Simulation summary

crystal	space group	system	functional	remark	γ_surf [J m-2]
ZnGa4As4Te	P-3m1	(0001) surface plane	r2SCAN+rVV10	-	0.20
MgBeSe2	Pna2_1	(010) surface plane	r2SCAN	-	0.44
CsAgHfTe3	Cmcm	(152) surface plane	r2SCAN+rVV10	-	0.44
Ni14In7WTe14	P6_3/m	(0001) surface plane, without spin polarization	r2SCAN+rVV10	-	0.67
thallium nickelate (TlNiO3)	Pnma	(121) surface plane	r2SCAN	-	0.96
Ba2Al2Si2O8Te	R-3	(0001) surface	r2SCAN	may be polar	1.37
Pt4AgAu	Cm	(001) surface plane, alternate slab termination	r2SCAN	-	1.13
LiCuGaAlS4	I-4	(100) surface plane	r2SCAN+rVV10	-	0.92
wolframite-type manganese molybdate	-	(11-1) surface plane	r2SCAN+U	-	0.69
Pd4InAl	Pmn2_1	(001) surface plane	r2SCAN+rVV10	-	1.78
Zr5InBi3	P63/mcm	(11-20) surface	r2SCAN	-	1.09
CaMgSnS4	Pnma	(110) surface	r2SCAN+rVV10	-	0.76
La4Mg7Ge6	C2/m	(31-4) surface plane	r2SCAN	-	0.87
LaZr3C2N2	R-3m	(0001) surface plane, alternate slab termination	r2SCAN	-	3.00
CuSe2O6	Cc	(110) surface	r2SCAN+U+rVV10	may be polar	0.35
YCu3Al4O12	Im-3	(310) surface plane	r2SCAN	may be polar	2.05